DFT results

| Crystal | Space group | Method | Shear elastic modulus [GPa] | Young's modulus E [GPa] |
|---|---|---|---|---|
| tetragonal LaMn2Ge2 | I4/mmm | DFT (r2SCAN) | 56 | 137 |
| hexagonal LaC6 | P6_3/mmc | r²SCAN+rVV10 | 120 | 298 |
| CsInF3 | Fm-3m | DFT-PBEsol | 12 | 32 |
| orthorhombic Re2AlB2 | Cmmm | DFT (r2SCAN) | 144 | 374 |
| tetragonal Cu18Ni4Te15 | P4mm | DFT (r2SCAN) | 16 | 42 |
| hexagonal NbWSi | P-62m | DFT (r2SCAN) | 127 | 326 |
| tetragonal BaCu9Al4 | I4/mcm | DFT (r2SCAN) | 40 | 105 |
| CdIn10SnTe12Se6 | P1 | r²SCAN+rVV10 | 13 | 32 |